We ran r2SCAN+rVV10 on the ligand transfer F* + TiCl4 → Cl* + TiFCl3, which hands Cl to a top Ca atom (originally bonded to 7 F) on CaF2(111) (1.52 nm² cell) and found that its r(Cl-Ca) at the TS, bond formed is 3.42 Å, its r(Ti-F) at the TS, bond formed is 1.89 Å, its titanium-chlorine distance in the transition-state geometry, for the bond that breaks is 2.34 Å, its length of the shortest of 3 scissile F-Ca bonds in the transition-state geometry is 2.26 Å, its F–Ca separation at the saddle point (longest of 3 bonds broken in the reaction) is 4.45 Å and its lower bound on the imaginary frequency of the transition state is 31 cm^-1.